First-principles data

GGA-PBE gives a 2D slab of 1T-platinum diselenide (P-3m1) (1 layer) (remark: doubtful: it includes the strain energy of another functional's geometry) an E_form of -0.4 eV/atom.